1. trigonal WSSe (space group P3m1), +1.5% [11-20] uniaxial strain: GFN1-xTB (tight binding) V/N 18.0 Å³/atom
2. cubic PbCs2F6 (space group Fm-3m), under an applied pressure of 1 GPa: r2SCAN electron effective mass 1.09 m_e
3. monoclinic ordered W0.5Mo0.5Te2 (space group P2_1/m), +1.5% [100] uniaxial strain: PBE+D3(BJ) V/N 24.6 Å³/atom
4. TiPt3SSe7 (space group Pm): r2SCAN+D3(BJ)-ATM (remark: doubtful: it relaxed to a cell whose proportions differ from the given one's by over 8%) enthalpy of formation -0.64 eV/atom